A neutral Y vacancy (next to 4 Ca and 8 Y) in CaMgY2 (P4mm) (32-atom cell, from the pure elements) was studied in PBEsol, where its formation enthalpy equals 1.87 eV.

The (001) facet of SrAg₂Te₂ (No. 15) (film 10.1 angstroms in thickness) was studied in r2SCAN, where its computed E_gap equals 1.93 eV.

Within HSE06, Ca substituting for In in D019 Ti3In (P63/mmc) (1 in 6) is found to have an average DOS within approximately ±0.4 eV of the Fermi level of 0.699 states/eV per atom.

Within PBEsol, Zr₅Ru₄Cu (No. 123) is found to have a lowest q = 0 optical phonon frequency ν_opt (minus sign if imaginary) of 53.37 cm⁻¹.

Within PBEsol, the (10-10) surface of La6AlTe2 (P-62m) (14.9 Å film) is found to have a surface energy γ of 0.78 J/m2.

Within PBEsol, the (010) facet of Au₃Ge₂ (No. 2) (film 21.0 angstroms in thickness) is found to have a work function Φ of 4.53 eV.

Within HSE06, In₂Ge₂O₇ (No. 141) is found to have a computed largest Eg near the Fermi energy of 3.062 eV and a computed HOMO-LUMO gap of 3.062 eV. As measured, In2Ge2O7 (C2/m) has a band gap of 4.43 eV.

A sheet of Sn₃PtS₈ (No. 166) (N = 2 layers) was studied in rev-vdW-DF2, where its conduction band minimum below the vacuum level equals 5.34 eV.

SnGe4Si (I-4m2) was studied in LDA (remark: doubtful: it includes the strain energy of another functional's geometry), where its E_f equals 0.06 eV/atom.

The (11-20) surface of CeTi2O6 (P-31m) (7.6 Å film) was studied in MGGAC, where its E_vac − E_VBM equals 7.31 eV.

Within PBEsol, a neutral Cu antisite on the Rh site in Rh₂Cu (No. 164) (supercell size: 27 atoms, chemical potential limit: Rh-rich) is found to have a formation enthalpy of 0.04 eV.

Substitutional Ge on the In site (site 1 of 4) in In₄Ga₃Sb₇ (No. 8) (1 out of 12) was studied in N12 (remark: doubtful: it includes the strain energy of another functional's geometry), where its substitution energy E_sub equals 0.44 eV.

CsRbScAgF₆ (No. 146) was studied in r2SCAN, where its VRH shear modulus G equals 15.40 GPa, its Young's modulus (Voigt–Reuss–Hill average) equals 41.97 GPa, its max. Γ phonon freq. (computed cell) equals 521.2 cm⁻¹, its Voigt-Reuss-Hill Poisson ratio ν_VRH equals 0.363, its longitudinal acoustic velocity (polycrystalline average) equals 3.960 km s⁻¹ and its transverse elastic wave velocity in the polycrystal equals 1.836 km s⁻¹.

Within r2SCAN, Cu₃NiTe₃Se (No. 160) is found to have a D_calc of 6.407 g/cm3, an average nearest-neighbour interatomic distance of 2.419 Å, a lattice parameter a of 7.997 Å, a lattice constant c of 9.984 Å, an average nearest-neighbor distance around Te (CN = 4) of 2.539 Å and an average nearest-neighbor distance around Se (CN = 4) of 2.354 Å.

The (001) facet of Au₆Ag₅In (No. 71) (film 12.2 angstroms in thickness) was studied in r2SCAN, where its work function Φ equals 4.52 eV.

Within r2SCAN, ZrTaCo₄ (No. 216) is found to have a magnetic moment per atom of 0.82 Bohr magnetons per atom.